First-principles data

According to DFT-r2SCAN, NaGaTe2 (I4/mcm) has a heat of formation of -0.72 eV/atom.
At the r2SCAN+rVV10 level, Cd5I8 (P2/m) shows a heat of formation of -0.62 eV/atom.
At the DFT-r2SCAN level, ordered Mg0.2Zn0.8Se (Imm2) shows a bulk modulus K of 63 GPa.
At the DFT-r2SCAN level, FeAlB (Cmcm) shows a maximum local magnetic moment of 1.54 Bohr magnetons, a volume magnetization μ0M of 0.57 T, an absolute DOS spin polarization at EF of 20 % and a FM stabilisation energy against the most favourable competing order of 33.4 meV per magnetic atom.
At the NEVPT2 level, SrCdPF (P4/nmm) shows a ligand-field excitation energy to the ⁴T_1(F) state of cobalt(II) of 0.85 eV and a Co²⁺ ⁴A_2 → ⁴T_1(P) transition energy of 2.31 eV.
According to r2SCAN+U+rVV10, orthorhombic copper germanate has a density of 5.26 g/cc. Experimentally, CuGeO3 (Pmma) has a density of 5.1 g/cm³ (300 K).
At the DFT-r2SCAN level, Co4PdGa2Al3 (P4/mmm) shows a heat of formation of -0.46 eV/atom.
According to band alignment (HSE06, as a correction to r2SCAN), praseodymium disilicate(001) surface (P-1) (against: SiC) (remark: 4f levels left out) has a CBO with respect to cubic SiC (HSE06) of 2.96 eV, a HSE06 VBO for holes coming from cubic SiC of 1.17 eV and a min(CBO, VBO) vs. cubic SiC (HSE06, most stable face) of 1.17 eV.
According to DFT-PBEsol, Ta11CrGe24 (C222) has a heat of formation of -0.29 eV/atom.
According to DFT-r2SCAN, CeHf7O16 (P1) has a magnetization M of 0.00 μB/atom.
At the DFT-r2SCAN level, Ca2CdAs2 (Cmc2_1) shows a bulk modulus K of 47 GPa.
According to DFT-r2SCAN, Y2MgNiO6 (P21/c) has a shear modulus of 98 GPa and an elastic modulus (E) of 249 GPa.
At the DFT-r2SCAN level, Rh4Zr3Te4(110) surface (P-43m) (remark: on (110), with the saddle 0.61 eV below the gas) shows a H2 dissociation barrier starting from the gas-phase molecule at the r2SCAN level of 0 eV.
According to DFT-r2SCAN, MgRh2Pb2 (P-3m1) has a heat of formation of -0.24 eV/atom.
According to DFT-HSE06, Al7Ti7GeBO28 (P1) (no spin) has a heat of formation of -2.96 eV/atom.
According to the study of adsorption in HSE06 (starting from r2SCAN+rVV10's structures), ZrSnS3(001) surface (Pnma) has a CO adsorption energy (HSE06) of 0.00 eV.
At the DFT-r2SCAN level, LiNd4AlO8 (Cmmm) (remark: 4f moments left out) shows a magnetization M of 0.00 μB/atom.
According to DFT-HSE06, Rb2Zn3Sn2S8 (C222) has a calculated Eg of 2.42 eV.
According to DFT-r2SCAN, calcium thioaluminate(010) surface (Fddd) has a specific surface energy of 0.46 J m⁻².
At the DFT-r2SCAN level, La2Cu6Ti7TaO24 (R-3) shows an atomic volume of 10.5 Å³ per atom.
At the DFT-r2SCAN level, BaZr6Sn (Cmcm) shows an atomic volume of 27.2 Å³ per atom.
At the DFT-r2SCAN level, NiIr3 (I4/mmm) shows a maximum local magnetic moment of 0.75 Bohr magnetons, a volume magnetization μ0M of 0.28 T, an absolute DOS spin polarization at EF of 20 % and a FM stabilisation energy against the most favourable competing order of 16 meV per magnetic atom.
At the r2SCAN+U level, CuAl3O6 (Cm) shows a maximum local magnetic moment of 1.05 Bohr magnetons, a volume magnetization μ0M of 0.00 T and a FM stabilisation energy against the most favourable competing order of -3 meV per magnetic atom.
At the DFT-r2SCAN level, ordered Mg0.5Cd0.5S(11-20) surface (R32) shows a specific surface energy of 0.36 J m⁻².